DFT results

## single Os adatom on uncoated InP(110)
r²SCAN+rVV10 results
remark: a lower site may have been missed; the adatom is metastable, as it's lower once it enters or rearranges the surface
distance to the nearest P atom (at its lowest site): 2.19 Å
height above the clean surface's outermost atom (at its lowest site): 0.86 Å
Bader charge (at its lowest site): -0.25 e
magnitude of its Hirshfeld spin moment (at its lowest site): 0.00 μB